When W2MoVO8 [Cmmm] is calculated with PET-OMat-S (machine-learned potential) (remark: doubtful: it relaxed to a cell whose proportions differ from the given one's by over 8%), the lowest optical phonon at the zone centre (negative if imaginary) is 119.9 cm⁻¹.
We ran r2SCAN+rVV10 on iodine at the sulfur position (I$_{S}$) (site 6 of 7) in Ta$_{3}$WS$_{7}$Se [Cm] (sublattice concentration 1/21) and found that its substitution energy is 0.52 eV.
When SnSc$_{2}$Te$_{4}$ [F222] is calculated with r2SCAN, the volume is 31.3 Å³/atom.
When chlorine at the tellurium position (Cl$_{Te}$) (site 4 of 5) in Hg$_{3}$Zn$_{2}$Te$_{5}$ [Cm] (sublattice concentration 1/15) is calculated with HSE06 (remark: doubtful), the substitution energy is 0.56 eV.
We ran HSE06 on the (010) surface of Na2Cu2ZrS4 [C2/m] (3.7 Å film) and found that its surface energy is 0.31 J/m2.
When the (110) surface of TiTaNiAu [P4mm] (4.5 Å film) is calculated with PBEsol, the density of states within about 0.2 eV of the Fermi level is 1.142 states/eV per atom.
We ran r2SCAN+SOC on the (0 0 1) face of Nb$_{5}$Ru$_{6}$Pt [Immm] (d$_{slab}$ = 12.7 Å) (remark: doubtful: it includes the strain energy of another functional's geometry) and found that its surface energy is 2.64 J/m2.
When TiNb$_{10}$ [C2/m] is calculated with HSE06, the density of states within about 0.4 eV of the Fermi level is 1.207 states/eV per atom.
We ran MACE-MPA-0 (machine-learned potential) on zinc at the copper position (Zn$_{Cu}$) (next to 4 Cu, 4 Mg and 4 Pd) in Mg$_{2}$Pd$_{3}$Cu$_{3}$ [Pmmm] (sublattice concentration 1/12) and found that its substitution energy is -0.27 eV.
We ran PBEsol on Ag$_{2}$GeS$_{2}$Te [Imm2] and found that its energy of formation is -0.16 eV/atom.
When Re substituting for Hf in Hf2S [P63/mmc] (1 in 16) is calculated with r2SCAN, the substitution energy is 1.96 eV.
When zinc at the silver position (Zn$_{Ag}$) (next to 4 Ag and 8 Au) in Au$_{2}$Ag$_{3}$ [I4/mmm] (sublattice concentration 1/15) is calculated with HSE06 (remark: doubtful: it includes the strain energy of another functional's geometry), the substitution energy is -0.38 eV.
When HfPtNi4 [F-43m] is calculated with LDA, the density of states within about 0.4 eV of the Fermi level is 1.177 states/eV per atom.
We ran r2SCAN+rVV10 on copper at the palladium position (Cu$_{Pd}$) (site 2 of 2) in palladium(II) diphosphate (Pd$_{2}$P$_{2}$O$_{7}$) [C2/c] (sublattice concentration 1/8) (remark: doubtful: it includes the strain energy of another functional's geometry) and found that its substitution energy is -1.04 eV.
When Cs$_{2}$SnCl$_{4}$I$_{2}$ [I4/mmm] is calculated with PBEsol (remark: doubtful), the static permittivity is 8.1.
When the (1 0 0) face of BaAu$_{2}$Sn$_{2}$ [P4/nmm] (d$_{slab}$ = 4.8 Å) is calculated with r2SCAN, the mean distance to the nearest neighbour is 2.835 Å, the distance between the film's outermost nuclei is 2.933 Å and the shortest distance between two atoms is 2.704 Å.
We ran HSE06+D3(BJ) on Sc substituting for Ta in TaNb2MoS8 [P-6m2] (1 in 4) (remark: doubtful: it includes the strain energy of another functional's geometry) and found that its substitution energy is -0.35 eV.
When a neutral indium-on-aluminum antisite defect (In$_{Al}$) (site 1 of 3) in Sc$_{6}$InAl$_{5}$ [Immm] (24-atom cell, chemical potentials of the pure elements) is calculated with LDA (remark: doubtful: it includes the strain energy of another functional's geometry), the defect formation energy is -0.10 eV.
We ran r2SCAN on yttrium orthoscandate (YScO$_{3}$) [Pmn2$_{1}$] and found that its volume is 11.7 Å³/atom.
We ran PBEsol on RhPt$_{4}$ [R$\bar{3}$m] and found that its elastic constant C33 is 422.2 GPa, its elastic constant C44 is 74.63 GPa, its Poisson's ratio (Hill average) is 0.367, its longitudinal speed of sound in a polycrystal is 4.497 km/s, its transverse speed of sound in a polycrystal is 2.062 km/s and its elastic Debye temperature is 282.1 K.
We ran r2SCAN on tungsten at the scandium position (W$_{Sc}$) (3-fold site) in Sc$_{3}$C$_{2}$Sb [P6$_{3}$/mmc] (sublattice concentration 1/18) and found that its lattice constant a is 3.368 Å, its lattice constant c is 19.90 Å, its mean distance from the doped site to its 3 nearest neighbours is 1.988 Å and its change in volume per atom is -1.940 %.
When silicon at the germanium position (Si$_{Ge}$) in Sr$_{2}$AlGeAs [P$\bar{1}$] (sublattice concentration 1/6) is calculated with HSE06, the computed widest gap near the Fermi level is 0.610 eV and the computed gap between filled and empty levels is 0.610 eV.
We ran SevenNet-0 (machine-learned potential) on Y$_{8}$O$_{3}$N [C222] and found that its energy of formation is -1.76 eV/atom.
When Zr$_{3}$S$_{2}$Te$_{2}$Se$_{2}$ [P1] is calculated with SOGGA11 (remark: doubtful: it includes the strain energy of another functional's geometry), the energy of formation is -1.33 eV/atom.